Computed values

formula	space group	functional	rms displacement at 298 K (N, a) [Å]	rms displacement at 298 K (N, b) [Å]	rms displacement at 298 K (N, c) [Å]	rms displacement at 298 K (S, a) [Å]	rms displacement at 298 K (S, b) [Å]	rms displacement at 298 K (S, c) [Å]
SnSCNF	Pnma	r2SCAN+rVV10	0.181	0.223	0.203	0.161	0.189	0.160